DFT results

| crystal | space group | functional | result | measured |
|---|---|---|---|---|
| MnZrO3 | R3c, #161 | r²SCAN | density 5.32 g cm⁻³; energy relative to competing phases 45 meV/atom; cohesive energy E_c 6.45 eV/atom | - |
| Ho2O2(SO4) | C2/c, #15 | r2SCAN+rVV10 | density 7.43 g cm⁻³; energy relative to competing phases -77 meV/atom | - |
| DyPt2Si | Pnma, #62 | r²SCAN | density 13.88 g cm⁻³; energy relative to competing phases -4 meV/atom; electronic density of states at the Fermi level N(E_F) 0.37 per eV per atom | - |
| As2O5 | P4_12_12, #92 | r2SCAN+rVV10 | density 4.49 g cm⁻³; energy relative to competing phases -154 meV/atom; cohesive energy E_c 4.17 eV/atom | As2O5 (P212121): cohesive energy 4.32 eV per atom; As2O5 (phase not stated): density 4.32 g/cm³ (amorphous powder) |
| YScO2(O2) | Cm, #8 | r²SCAN | density 4.67 g cm⁻³; energy relative to competing phases 77 meV/atom; cohesive energy E_c 6.39 eV/atom | - |
| La8Co3 | R-3 | r²SCAN | density 6.35 g cm⁻³; energy relative to competing phases 94 meV/atom; cohesive energy E_c 4.11 eV/atom; electronic density of states at the Fermi level N(E_F) 0.91 per eV per atom | - |
| BaCd | Pm-3m | r2SCAN+rVV10 | density 5.61 g cm⁻³; energy relative to competing phases -23 meV/atom; cohesive energy E_c 2.12 eV/atom; electronic density of states at the Fermi level N(E_F) 0.69 per eV per atom | - |
| ZrTe4 | P4/mcc | r²SCAN | density 6.13 g cm⁻³; energy relative to competing phases 24 meV/atom; cohesive energy E_c 3.61 eV/atom; electronic density of states at the Fermi level N(E_F) 0.20 per eV per atom | - |